Simulation summary

Formula	Symmetry	Functional	Result
orthorhombic intermetallic Ru₆GaAl₅	Immm	DFT (r2SCAN)	ΔE_f -0.65 eV per atom
BaMgAu2	R-3m	DFT (r2SCAN)	Fermi-level density of states 0.50 per eV per atom
tetragonal intermetallic Ta₂FePt₉	P4/mmm	DFT (r2SCAN)	Fermi-level density of states 0.15 per eV per atom
tetragonal Sr₂CoAsN	P4/mmm	DFT (r2SCAN)	average Bader volume of Sr 18.6 Å^3; average Bader volume of Co 18.2 Å^3; average Bader volume of As 36.2 Å^3; average Bader volume of N 15.2 Å^3